Calculated properties

Task: estimate the rev-vdW-DF2 result for the reaction Ru(Cp)* → Ru(cyclo[CCHCHCHCH])* + H* on Ru(0001) precovered with 3.9 CN per nm² (surface cell area 1.02 nm²) (remark: this method missed its lab check on clean surfaces' barriers; it binds differently on the clean surface).
Answer: transition-state destabilisation relative to the clean surface, both energies referenced to the gas (positive = less stable) -0.35 eV

Task: estimate the r2SCAN+rVV10//rev-vdW-DF2 result for the reaction Mo((CH3)3CN)2(N(CH3)2)2* + O* → Mo((CH3)3CN)2(CH3NCH2)(N(CH3)2)* + OH* on Mo(110) precovered with 4.6 O per nm² (surface cell area 1.75 nm²) (remark: the same calculation in rev-vdW-DF2 missed its lab check on clean surfaces' barriers; the clean surface's cell may differ in width).
Answer: transition-state destabilisation relative to the clean surface, both energies referenced to the gas (positive = less stable) 0.86 eV

Q: What does r2SCAN+rVV10//rev-vdW-DF2 give for the decomposition of surface-bound CH₂ to surface-bound CH and H on Ir(111) with 5.8 coadsorbed I atoms per nm² (surface cell area 1.03 nm²) (remark: the same calculation in rev-vdW-DF2 missed its lab check on clean surfaces' barriers; the saddle is mainly another motion than the bond's breaking; the clean surface's value is doubtful)?
A: The transition-state destabilisation relative to the clean surface, both energies referenced to the gas (positive = less stable) is 0.53 eV.

Q: What does r2SCAN+rVV10//rev-vdW-DF2 give for the reaction Rh(C2H4)2(Cp)* → Rh(C2H4)(Cp)* + C2H4* on Rh(111) precovered with 10.2 O per nm² (1.57 nm² cell) (remark: the same calculation in rev-vdW-DF2 missed its lab check on clean surfaces' barriers; the slab's lower magnetic state isn't used; it binds differently on the clean surface)?
A: The transition-state destabilisation relative to the clean surface, both energies referenced to the gas (positive = less stable) is -0.75 eV.